Simulation summary

Calculations on SrTi2ZrO6 in P4/mmm with PBE yield a lattice constant a of 3.909 Å, a lattice constant c of 7.727 Å, a density of 5.212 g/cm³, a mean distance to the nearest neighbour of 2.083 Å, a shortest distance from Sr to its first shell of neighbours of 2.764 Å and a longest distance from Sr to its first shell of neighbours of 2.895 Å.